Calculated properties

At the HSE06 level, isolated Ni adatom on an unsupported 1T-HfS₂ monolayer (remark: a hybrid suits the metal reservoir poorly; not checked against measurements) shows a defect formation energy in the neutral charge state, with the Ni chemical potential set by fcc Ni of 0.45 eV.

At the HSE06 level, H-adatom-decorated Zr_Mo in isolated 1L 2H-MoS₂ (remark: the same atoms are lower as another defect; a lower bound, as the guest's own compounds aren't counted; not checked against measurements) shows a neutral defect formation energy under Mo-rich conditions, with Zr referenced to hcp Zr and H to H₂ gas of -0.12 eV and a neutral defect formation energy under S-rich conditions, with Zr referenced to hcp Zr and H to H₂ gas of -3.05 eV.

According to rev-vdW-DF2, Na on Sn's site in free-standing monolayer 1T-SnS2 (remark: the same atoms are lower as another defect; a lower bound, as the guest's own compounds aren't counted; not checked against measurements) has a neutral defect formation energy (Sn-rich, Na from bcc Na) of 1.82 eV and a neutral defect formation energy (S-rich, Na from bcc Na) of 0.71 eV.

According to HSE06, a freestanding WSi₂N₄ monolayer with one inner N atom replaced by W (remark: not checked against measurements) has a formation energy when neutral (from bcc W and N2 gas) of 8.45 eV.

According to r²SCAN+rVV10, substitutional Re on the Se site in freestanding 2H-WSe2 monolayer (remark: not checked against measurements) has a formation energy when neutral (from hcp Re and solid Se) of 5.94 eV.

According to rev-vdW-DF2, the O_Se + V_Se pair on opposite faces of a free-standing 2H-MoSe₂ monolayer (remark: not checked against measurements) has a neutral defect formation energy referenced to O₂ gas and solid Se of 0.78 eV.

According to r²SCAN+rVV10, H-adatom-decorated Cr_W in isolated 1L 2H-WS₂ (remark: not checked against measurements) has a formation energy when neutral (from bcc Cr, H2 gas and bcc W) of 1.71 eV.

According to HSE06, P_Te in free-standing monolayer 2H-MoTe₂ (remark: not checked against measurements) has a formation energy when neutral (from black P and solid Te) of 0.68 eV.

According to rev-vdW-DF2, F substituting for S in free-standing monolayer GaS (remark: a lower bound, as the guest's own compounds aren't counted; not checked against measurements) has a defect formation energy in the neutral charge state, Ga-rich limit, F₂ gas as the F reservoir of -2.04 eV and a defect formation energy in the neutral charge state, S-rich limit, F₂ gas as the F reservoir of -0.76 eV.

At the r²SCAN+rVV10 level, substitutional OH at the Se site in a freestanding InSe monolayer (remark: a lower bound, as the guest's own compounds aren't counted; not checked against measurements) shows a charge-neutral formation energy, In-rich limit, with O₂ and H₂ molecules as the O and H references of -1.80 eV and a charge-neutral formation energy, Se-rich limit, with O₂ and H₂ molecules as the O and H references of -0.60 eV.

At the HSE06 level, Re substituting for Ti in free-standing monolayer TiS₃ (remark: depends on the cell's size; a hybrid suits the metal reservoir poorly; a lower bound, as the guest's own compounds aren't counted; not checked against measurements) shows an E^f[D^0] at the Ti-rich limit, with hcp Re as the Re reservoir of 4.13 eV and an E^f[D^0] at the S-rich limit, with hcp Re as the Re reservoir of -0.35 eV.

At the HSE06 level, Se-for-Ge substitution in suspended single-layer GeSe with puckered (phosphorene-like) structure (remark: the same atoms are lower as another defect; not checked against measurements) shows a formation energy when neutral (from solid Se and diamond-structure Ge) of 1.18 eV, a neutral defect formation energy (Ge-rich) of 1.54 eV and a neutral defect formation energy (Se-rich) of 0.82 eV.

At the r²SCAN+rVV10 level, a freestanding β-phase ZrNCl monolayer with one Cl atom replaced by C (remark: not checked against measurements) shows a formation energy when neutral (from graphite and Cl2 gas) of 7.00 eV.

According to HSE06, arsenic atom replacing selenium in a free-standing 1T-ZrSe₂ monolayer (remark: depends on the cell's size; a lower bound, as the guest's own compounds aren't counted; not checked against measurements) has an uncharged-defect formation energy (Zr-rich, μ_As from solid As) of 0.19 eV and an uncharged-defect formation energy (Se-rich, μ_As from solid As) of 2.54 eV.

At the rev-vdW-DF2 level, Cl adatom on free-standing monolayer phosphorene (remark: not checked against measurements) shows an E^f[D^0] with Cl₂(g) as the reservoir of -0.39 eV.

At the rev-vdW-DF2 level, O2 on N's site in free-standing monolayer h-BN (remark: a lower bound, as the guest's own compounds aren't counted; not checked against measurements) shows a defect formation energy in the neutral charge state, B-rich limit, O₂ gas as the O reservoir of -3.92 eV and a defect formation energy in the neutral charge state, N-rich limit, O₂ gas as the O reservoir of -1.37 eV.

At the HSE06 level, C-for-S substitution in suspended single-layer GeS with puckered (phosphorene-like) structure (remark: a lower bound, as the guest's own compounds aren't counted; not checked against measurements) shows a neutral formation energy, Ge-rich, with C from graphite of 3.65 eV and a neutral formation energy, S-rich, with C from graphite of 4.09 eV.

According to r²SCAN+rVV10, H substituting for Se in freestanding pentagonal-structured monolayer PdSe₂ (remark: not checked against measurements) has a neutral defect formation energy referenced to H₂ gas and solid Se of 2.22 eV.

According to HSE06, F_Te in free-standing monolayer 2H-WTe₂ (remark: not checked against measurements) has a neutral defect formation energy referenced to F₂ gas and solid Te of -0.62 eV.

According to r²SCAN+rVV10, Ni interstitial inside the layer of free-standing monolayer 1T-PtSe₂ (remark: not checked against measurements) has a defect formation energy in the neutral charge state, with the Ni chemical potential set by fcc Ni of 2.01 eV.